Simulation summary

monoclinic HfO2 (P21/c), Si on Hf's site by r2SCAN (remark: this charge state isn't settled) => d_NN(Si–O) at q = +4 1.69 Å, silicon displacement from the lattice site in the +4 charge state 0.57 Å
normal spinel Al₂MgO₄, Si at the O position by HSE06 (remark: this charge state isn't settled) => d_NN(Si–O) at q = +5 1.75 Å, silicon displacement from the lattice site in the +5 charge state 2.17 Å, d_NN(Si–O) at q = +4 1.77 Å, silicon displacement from the lattice site in the +4 charge state 1.34 Å, d_NN(Si–Al) at q = +1 2.45 Å, silicon displacement from the lattice site in the +1 charge state 0.68 Å